{"formula": "the reaction Ti(N(CH3)2)2(Cp)* → Ti(N(CH3)2)(Cp)* + N(CH3)2* on Al-terminated γ-TiAl(110)", "xc": "harmonic transition-state theory on r2SCAN+rVV10//rev-vdW-DF2", "remark": "the same calculation in rev-vdW-DF2 missed its lab check on barriers; the energy of spin polarization is rev-vdW-DF2's; the program warned about an electronic state; the slab's lower magnetic state isn't used", "log10(kf/s⁻¹) at 200 °C": 6.0, "log10(kf/s⁻¹) at 300 °C": 7.3, "log10(kf/s⁻¹) at 400 °C": 8.2, "lg(k_rev/s⁻¹) at 300 °C, site-normalised, unit coverages": 4.0}
{"formula": "transfer of CO from adsorbed Ir(CO) to the Ir(211) surface, leaving an Ir adatom", "xc": "harmonic transition-state theory on rev-vdW-DF2", "remark": "this method missed its lab check on barriers", "log10(kf/s⁻¹) at 200 °C": 8.0, "log10(kf/s⁻¹) at 300 °C": 8.8, "log10(kf/s⁻¹) at 400 °C": 9.3, "lg(k_rev/s⁻¹) at 300 °C, site-normalised, unit coverages": 8.5}